DFT results

The solute Ru on the (111) surface of Rh (Fm-3m) (unreconstructed, with the B step (close-packed, with a triangular microfacet), on the vicinal (332) surface with terraces 12.3 Å wide, one Ru per 8.0 Å of step, with Ru in place of a step-edge Rh atom) was studied in RPBE on rescaled PBEsol geometries (remark: relaxed with another moment than this method's), where its atomic magnetic moment of ruthenium equals 0.0 Bohr magnetons.